compound  symmetry  case  theory  nuclear quadrupole coupling constant (NQCC) of gallium-69 [MHz]  atomic spin population (Voronoi partitioning) [electrons]
wurtzite GaN  P6₃mc  nitrogen–gallium divacancy (V_N–V_Ga), charge +1, spin 1/2, about C1 symmetry, nucleus: Ga with 4 N at 1.93 to 1.95 Å, 1.93 Å from the atom with the most spin  DD-PBE0 on HSE06 geometries  7.95  -0.001